Simulation summary

Formula & Symmetry & System & Functional & Remark & Result \\
\hline
β-Si3N4 & P63/m & O–vacancy defect pair (O_i–V_Si), spin-1/2 center with charge -3, near-Cs symmetry & DD-PBE0 on HSE06 geometries & - & total net spin on nitrogen atoms 0.36 electrons; total net spin on oxygen atoms 0.61 electrons; total net spin on silicon atoms 0.04 electrons \\
gas-phase dissociative ionization e⁻ + Ni(MeCp) → Ni + MeCp⁺ + 2 e⁻ & - & - & B2GP-PLYP-D3(BJ)//ωB97X-D3(BJ) & not checked against measurements; a ground state's spin is unsure & thermochemical threshold Eth(0 K) 10.63 eV \\
single Ir adatom on a pseudomorphic Ir monolayer on Ru(0001) & - & - & transition-state theory on PBEsol with r²SCAN+rVV10's prefactor & not checked against measurements; the added element's arrangement is assumed & single-path hopping rate in the most favorable direction at 25 °C 850000 s⁻¹; single-path hopping rate in the most favorable direction at 100 °C 1.7e+07 s⁻¹; single-path hopping rate in the most favorable direction at 250 °C 5e+08 s⁻¹; single-path hopping rate in the most favorable direction at 400 °C 3.3e+09 s⁻¹ \\
2H-WSe2 & P63/mmc & H–vacancy defect pair (H_i–V_W), 2H polytype, at the measured lattice, charge -1, atom: W with 1 H at 1.86 Å and 6 Se at 2.53 to 2.55 Å, 1.9 Å from the defect & r²SCAN & the ground state's spin is unsure & ground-state partial charge on tungsten from Bader analysis 1.20 e; Bader charge difference Δq of W (defective minus pristine crystal) 0.12 e \\
a-HfO2 with an OH site density of 6.7 sites/nm² & - & reaction O-H* + MoO2Cl2 → O-MoO2Cl* + HCl at a full inhibitor layer of acetylacetone (enol) (bound by Hacac + OH* → C5H7O2* + H2O; 3.3 per nm²), less one molecule per cell,, 1.19 nm² supercell, gas pressure 10 Pa & transition-state theory on rev-vdW-DF2//r²SCAN+rVV10 & not checked against measurements; from a constrained structure, not a true saddle; one patch of a glass that a learned potential made; the products lie above the transition state; with estimated vibrations & Arrhenius activation energy for reaction from the adsorbed state (400 °C) 0.31 eV; log k (base 10, k in s⁻¹) for the surface reaction from the adsorbed state at 400 °C 10.9; log10 of the reaction probability per impingement at T = 400 °C -1.3 \\
orthorhombic YIrSn & Pnma & structure optimized with r2SCAN, axes chosen so that c > a > b & r²SCAN & - & ballistic-limit conductance per cross-sectional area, current crossing the (111) plane 0.452 ×10¹⁵ S/m² \\
underdense amorphous InGaZnO4 of density 4.75 g/cm³ & - & O atom (of a hydroxyl; neighbours Ga at 1.96 Å (which has 4 O), In at 2.20 Å (6 O), In at 2.49 Å (6 O); H at 0.982 Å; 0.98 Å from the defect) at interstitial H (charge +1; as a hydroxyl; nearest metals Zn at 2.4 Å, Ga at 2.5 Å, Ga at 2.6 Å, In at 2.8 Å and In at 3.0 Å) & HSE06 ΔSCF on r²SCAN geometries & a learned potential made the glass; includes a lasting rearrangement of the glass; without the cell's charged background, about 0.2 eV higher per unit of positive charge & O 1s chemical shift in binding energy, referenced to the average of all O sites in the defect-free film 1.81 eV \\
wurtzite-structure GaN with 16.7% of its cation sites occupied by Gd & - & (0001) epitaxial film, +2% biaxial strain, alloy modeled by one Ga40Gd8N48 SQS & r²SCAN & not checked against measurements & k_t² 6.8 % \\